First-principles data

When a free-standing (001) slab of polar orthorhombic (Pca21) HfO₂ with 2 cation layers (2 H₂O added per 26 Å² cell on each of the two surfaces, polar c axis, (+) and (−) faces those of the as-cut slab) is calculated with LDA on r2SCAN+rVV10 geometries (remark: the same calculation in r2SCAN+rVV10 missed its lab check; the film left that phase as it relaxed, and what it became depends on the search; rough, as the bare film leaves this phase), the average adsorption energy E_ads per H₂O molecule, referenced to the clean slab (negative if favourable) is -1.834 eV.
We ran HSE06 on r2SCAN geometries on an O atom (bonded to 3 In and 1 Zn at 1.96 to 2.35 Å) in low-density amorphous structure of InGaZnO₄ at 5.24 grams per cubic centimetre (quenched structure 3, no defects) (remark: such values missed their lab check; a learned potential made the glass) and found that its ¹⁷O quadrupole coupling C_Q (eQV_zz/h) is 3.04 MHz.
When [Cu(C₂H₃O₂)(OH)(H₂O)₃] in water (square pyramidal, doublet, ligand bound by 1 carboxyl O; ligand, in any protonation state: acetate) is calculated with ωB97M-V/SMD//B3LYP-D4 with no outer waters, the Wiberg index of the copper–carboxyl oxygen bond is 0.21, the Cu–hydroxido Wiberg BO is 0.33, the smallest Cu–O(water) Wiberg bond index (WBI) is 0.06 and the largest Cu–water Wiberg bond order is 0.17.
We ran optB88-vdW//r2SCAN+rVV10 on the reaction Mo(NtBu)2(NMe2)2 → Mo(NtBu)(NMe2)2* + NtBu* (Mo(NtBu)2(NMe2)2 = bis(tert-butylimido)bis(dimethylamido)molybdenum) at a full inhibitor layer of butanethiol (bound by BuSH → C4H9* + S* + ½ H2; 2.7 per nm²) on bare W(110) (1.48 nm² cell) (remark: not checked against measurements; the inhibitors move aside, over an unknown barrier) and found that its E(adsorbed products) − E(separated reactants) is 0.68 eV.
When ZrO₂:Sc (Pca2₁, 6.25% cation-site substitution, 1.56% of O sites vacant for charge balance) (single-domain (001) epitaxial film at +3% in-plane biaxial strain, single Zr₃₀Sc₂O₆₃ SQS, 1 ∥ long axis, 3 ∥ polarization defined relative to the fluorite phase) is calculated with DFT-LDA (remark: not checked against measurements), the C11 is 239 GPa, the C22 is 340 GPa, the C33 is 323 GPa, the C23 is 104 GPa, the C13 is 76 GPa and the C12 is 65 GPa.
We ran rev-vdW-DF2 on O on an outer site of N in free-standing monolayer WSi2N4 and found that its ground-state charge for electron chemical potential at midgap is 1 e.
When the 8-cation-layer free-standing (100) slab of NaCl-type MgO (Fm-3m) (2×2 supercell, 1 H₂O adsorbed on each surface per 35 Å² cell) is calculated with r2SCAN+rVV10 (remark: not checked against measurements), the surface stress component parallel to the 5.92 Å lattice vector (positive = tensile) is 2.95 N/m, the surface stress ⊥ 5.92 Å cell edge (+ tensile, − compressive) is 2.97 N/m and the magnitude of the surface stress f_xy (x along the 5.92 Å cell edge) is 0.02 N/m.
We ran r2SCAN meta-GGA on the vacancy–vacancy complex (V_Sn–V_O) in rutile stannic oxide in P4₂/mnm, #136 (lowest formation energy configuration for each q) (remark: not checked against measurements) and found that its defect relaxation volume in charge state -2 at E_F = E_VBM is 6.6 Å³, its relaxation volume ΔV_rel of the -2 charge state, Fermi energy at the conduction band edge is -10.5 Å³, its strain derivative of the defect formation energy, dE_f/dε, for biaxial tension in the (001) plane, q = -2, E_F at the VBM is -159 meV/% and its strain coefficient of the formation energy for uniaxial stress along [100], tension positive, charge state q = -2, E_F = VBM is -32 meV/%.